Q: What does r²SCAN give for the P_O defect in monoclinic ZrO2 [#14] (on the 4e site with 3 Zr + 1 O neighbours at a mean 2.21 Å)?
A: The Bader charge of the P atom in charge state +7 is 3.78 e.